Computed values

Co₂Cu₃Li₅O₁₀ (C2/m) (species: O2, start: crystal) was studied in r2SCAN+U, where its first-stage gravimetric O₂ release capacity equals 3.2 %.